aqueous cleavage of the Si-P bond of Si(OH)3-PH2 (a cluster model of phosphorus-doped silicon) by F⁻, 3 further explicit waters, etchant at 1 mol/L, associative path by DLPNO-CCSD(T)/CBS//B3LYP-D4 plus ωB97M-V/SMD solvation (remark: this method missed its lab check; the change with temperature is unreliable) => log10 of the per-bond transition state theory rate in s⁻¹ at 80 °C in 1 M etchant 5.5